Within r²SCAN ΔSCF on r²SCAN+rVV10 geometries, (111)-oriented bixbyite In<sub>2</sub>O<sub>3</sub> with a bare surface (remark: its calibration, in a metal, may not carry over) is found to have an In 3d5/2 core-level binding energy of an interior atom about 4 Å below the surface (relative to vacuum, calibrated against one experimental peak) of 449.37 eV. Within HSE06 ΔSCF on r²SCAN+rVV10 geometries, a surface In atom (bonded to 6 O; 3.7 Å below the adsorbate-free surface's top heavy atom) beside reacted InEt3 (split into C4H10In (on O) and C2H5 (on In)) on pristine surface of amorphous InGaZnO<sub>4</sub> (coverage 0.86 per nm²) (remark: its lab check passed, but had no case like this; one small patch, and a learned potential made the glass; its calibration, in a metal, may not carry over; other products may be lower) is found to have an In 3d5/2 binding energy (referenced to the vacuum level of the adsorbate-free surface, calibrated to one measured line) of 450.58 eV.